Q: What does rev-vdW-DF2 give for the reaction Mo(N(CH3)2)2(NH)* → Mo(N(CH3)2)2N* + H* on Mo/N-terminated β-Mo2N(001)?
A: The N-H bond length in the transition state (breaking bond) is 1.38 Å, the ν_imag of the transition state (magnitude, slab frozen) is 1240 cm^-1, the Q_ads^TS (Bader, net) is -0.80 e and the zero-point energy contribution to the forward activation barrier is -0.16 eV.

Q: What does PBE0-D3(BJ) on r2SCAN+rVV10 geometries give for the reaction Si-N + H2S → Si-SH + H-N of one molecule with one Si-N bond in hydrogenated amorphous silicon carbonitride (a-SiCN:H, 39 at.% H, Si36N22C28H54 cell) (for a single Si–N bond of 1.73 Å chosen as representative, the attacked Si having 2 N and 2 C nearest neighbours and the leaving N having 1 H and 2 Si, at 121° and 123° to the bond) (remark: the glass is a bond-switching model; the attacked bond doesn't fully break)?
A: The calculated E_LUMO − E_HOMO at Γ for the TS cell is 5.12 eV and the calculated cell bandgap at the Γ point after the reaction is 5.68 eV.

Q: What does PBEsol on HSE06 geometries give for interstitial N in quartz (silicon dioxide) (space group No. 154) (charge 0, spin 1/2, about C1 symmetry, nucleus: N with 1 O at 1.31 Å and 2 Si at 1.74 Å, part of the defect, 1.31 Å from the atom with the most spin)?
A: The ¹⁴N isotropic hyperfine coupling constant is 4.60 MHz, the ¹⁴N anisotropic hyperfine constant b (A∥ = a + 2b) is 19.3 MHz, the ¹⁴N quadrupole coupling constant e²qQ/h is 3.57 MHz and the spin density integrated over the atom's Voronoi cell is 0.372 electrons.

Task: estimate the RPBE//rev-vdW-DF2 result for the decomposition of surface-bound C2H6 to 2 surface-bound CH3 fragments on the Ru(0001) facet (remark: the reactant is unbound in this method, so this means little).
Answer: reaction barrier measured from the adsorbed reactant 2.46 eV

Task: estimate the PBEsol (partly with r2SCAN force constants) + T-matrix and Boltzmann transport result for a substitutional Te atom in carbon (space group No. 227) (q = -1, S = 1/2, Te relaxed off-site, no electron-phonon scattering, defect density 1e20 cm⁻³) (remark: the same calculation in r2SCAN missed its lab check on dopants that give free carriers; leaves out scattering by the defect's spin or reorientation; from a small supercell, whose images affect the defect strongly).
Answer: k_L (T = 300 K, boundary scattering length 20 nm) 54.6 W/m-K, k_L (T = 300 K, boundary scattering length 100 nm) 117 W/m-K and k_L (T = 300 K, boundary scattering length 1000 nm) 176 W/m-K

Task: estimate the ωB97X-D3(BJ) result for the gas-phase reaction HfCpCl3 + Si(OH)(CH3)(OSiH3)2 → Hf(OSi(CH3)(OSiH3)2)CpCl2 + HCl (second reactant: a molecular model of a silanol beside a methyl; surface modeled: a low-k organosilicate).
Answer: reaction entropy change ΔS at 298 K and a pressure of 1 bar -66.0 J/(mol K) and ZPE correction to ΔH_rxn -8.5 kJ/mol

Task: estimate the ωB97M-V//ωB97X-D3(BJ) result for the F-loss channel forming AlFI⁻ in DEA to gaseous AlF2I (remark: not checked against measurements).
Answer: minimum energy thermochemically required for the reaction at 0 K 4.03 eV

Q: What does HSE06 on r2SCAN geometries give for an O atom (bonded to 1 In, 1 Ga and 2 Zn; 3.06 Å from the defect) at an O vacancy holding one H (charge +1; as H on metal; the missing O was bonded to 1 In and 2 Zn; nearest metals Zn at 1.8 Å, In at 2.2 Å, Zn at 2.3 Å, In at 2.8 Å and Ga at 3.1 Å) in amorphous InGaZnO4 (cooled at 270 K/ps) (remark: such values missed their lab check; a learned potential made the glass; includes a lasting rearrangement of the glass)?
A: The ¹⁷O quadrupolar coupling constant C_Q is 2.28 MHz.

Q: What does DLPNO-CCSD(T)/CBS//B3LYP-D4 plus ωB97M-V/SMD solvation give for the aqueous cleavage of the Si-Si bond of SiH3-SiH3 (a cluster model of silicon) by HO2⁻ (keeping its O-O bond) (extra explicit waters: 3, etchant: 1 M, mechanism: associative) (remark: this method missed its lab check)?
A: The ΔG(separated reactants → reactant complex) at 25 °C is 30.2 kJ/mol, the G_rel of the 1st TS (forming Si–O bond, 25 °C, zero at separated reactants) is 32.4 kJ/mol, the ΔG of the first intermediate (adduct) vs. separated reactants at 25 °C is 24.4 kJ/mol, the ΔG(IM2) relative to isolated reactants (bond cleaved, new group on central atom, T = 25 °C) is 48.6 kJ/mol, the G_rel of the 3rd TS (2 H transfers, T = 25 °C, separated reactants as reference) is 68.2 kJ/mol and the Gibbs free energy of the product complex relative to the separated reactants at 25 °C is -61.6 kJ/mol.

Task: estimate the LAK ΔSCF on r2SCAN geometries result for an Al atom (bonded to 8 Ti at 2.79 to 3.01 Å and 1 Hf at 3.12 Å; in the electrode's outer plane) in a stack of m-HfO2(001) between two Ti3AlC(001) contacts (remark: atoms' shifts narrowly missed their lab check; one small model of the interface; the stack's own moments are left out; the frozen core made Al's shifts 12% off in test molecules).
Answer: Al 2p chemical shift from the mean binding energy in the electrode interior -0.04 eV

Q: What does HSE06 (partly with r2SCAN force constants) + T-matrix and Boltzmann transport give for F on the P site in indium(III) phosphide (1E20 defects/cm3 of charge +2, F relaxes away from the ideal site, phonon scattering by carriers not included) (remark: the same calculation in r2SCAN missed its lab check on dopants that give free carriers; the defect's scattering is probably a little low; rough, as a distortion around the defect is nearly unstable)?
A: The k_L (T = 300 K, boundary scattering length 20 nm) is 3.28 W/m-K, the k_L (T = 300 K, boundary scattering length 100 nm) is 5.72 W/m-K and the k_L (T = 300 K, boundary scattering length 1000 nm) is 8.60 W/m-K.

Q: What does r2SCAN+rVV10 give for a surface O atom (bonded to 2 Al, and to Mg of the adsorbate; level with the adsorbate-free surface's top heavy atom) beside the adsorbed product of the step O-H* + MgCp2 → O-Mg(C5H5)* + CpH on hydroxylated α-Al2O3 (0001) facet with bridge-bonded OH at a surface concentration of 15.3/nm² (surface concentration Γ = 0.73 nm⁻²) (remark: the product may have lower forms)?
A: The minimum O–Al bond length is 1.75 Å, the max. O-Al bond distance is 1.82 Å and the O–Mg bond length to the adsorbate is 1.88 Å.

Q: What does r²SCAN give for Mn on Ti's site in anatase TiO2 (space group I41/amd) (in its lowest form at each charge) (remark: the supercell may bias an open shell's anisotropy; not checked against measurements)?
A: The strain derivative of the formation energy in charge state 0 under tensile biaxial strain in the (001) plane is 14 meV/% and the strain derivative of the defect formation energy under uniaxial tension along [100], charge state 0 is 6 meV/%.

Q: What does ωB97M-V/SMD//B3LYP-D4 with no outer waters and a literature proton hydration energy give for the aqueous half-reaction [Co(C6H5N3)(H2O)5]³⁺ + e⁻ ⇌ [Co(C6H5N3)(H2O)5]²⁺ (ligand, in any protonation state: benzotriazole) (remark: this method missed its lab check; the method's mean absolute error on like measurements is 0.49 V)?
A: The standard reduction potential E° versus the standard hydrogen electrode is 2.61 V.

Task: estimate the PBEsol result for Ni3InN (space group Pm-3m) (r2SCAN structure).
Answer: product of bulk resistivity and electron mean free path, ρ₀λ, for constant mean free path 19.9 ×10⁻¹⁶ Ω m²

Task: estimate the PBEsol ΔSCF on r2SCAN+rVV10 geometries result for a Cl atom (bonded to 2 Hf of the surface) of reacted TiCl4 (split into Cl3Ti (on Hf and O) and Cl (on Hf)) on bare monoclinic HfO2(001) (coverage 0.95 per nm²) (remark: not checked against measurements; the surface is metastable, as it has a lower form; other products may be lower).
Answer: Cl 2p3/2 core-electron binding energy shift (ΔCEBE) relative to Cl bound to Ti in an isolated TiCl4 molecule -2.24 eV